Simulation summary

1. 3 nm HfO2/1.6 nm SiO2 stack with a 4-fold coordinated vacancy next to aluminum in the HfO2: r²SCAN (Freysoldt) log10 of the threshold voltage shift in mV -0.381, log₁₀ of the leakage current density through the gate stack in A/cm² -3.53, random telegraph noise as log₁₀(RTN/µV) 2.86